DFT results

According to rev-vdW-DF2, Co(iPr-dad) adsorbed on Co/Si-terminated CoSi(100) (iPr-dad: 1,4-diisopropyl-1,4-diazabutadiene) has a closest Co(ads)–Si(surf) contact of 2.20 Å, a shortest bond between an Co atom of the adsorbate and an Co atom of the surface of 2.47 Å, a closest N(ads)–Co(surf) contact of 1.98 Å, a closest N(ads)–Si(surf) contact of 1.81 Å, a d$_{max}$(C-C) within the adsorbate of 1.53 Å and a r(Co–N) within the adsorbate of 2.06 Å.
According to rev-vdW-DF2, Co(EtCp) adsorbed on Si-terminated CoSi2(111) has a closest Co(ads)–Si(surf) contact of 2.47 Å, a shortest bond between an Co atom of the adsorbate and an Co atom of the surface of 2.74 Å, a d$_{max}$(C-C) within the adsorbate of 1.53 Å and a length of the longest Co-C bond within the adsorbed species of 2.14 Å.